Computed values

In experiments on Ni3Fe (Pm-3m), the ordered moment is 3 μB (for Fe, ordered alloy, approximate value, neutron scattering). According to LDA (VWN), L12 Ni3Fe has a density of states within about 0.2 eV of the Fermi level of 0.791 states/eV per atom, a spin polarisation near the Fermi level of -59.97 % and a largest spin moment on one atom of 2.850 μB.
At the PBE+D3(BJ) level, ordered AlAs0.8Sb0.2 in I-4m2, tetragonal ((001) in-plane biaxial strain of -1%) shows a calculated smallest direct gap of 1.225 eV.
According to vdW-DF-cx, MnFeCo6 in P4/mmm, tetragonal (remark: doubtful: it includes the strain energy of another functional's geometry) has a formation energy of 0.02 eV/atom.
At the DFT-LDA level, BeBrCl in Ima2, orthorhombic (uniaxial [001] strain of +2%) (remark: doubtful) shows a hole mass (harmonic mean over directions) of 4.029 m_e.